Calculated properties

r2SCAN+rVV10//rev-vdW-DF2 gives the reaction WO₂Cl₂* + H* → WO₂Cl* + HCl* on Si-terminated tetragonal WSi₂(112) (remark: the same calculation in rev-vdW-DF2 missed its lab check) an energy barrier measured from the isolated adsorbed reactants of 1.98 eV.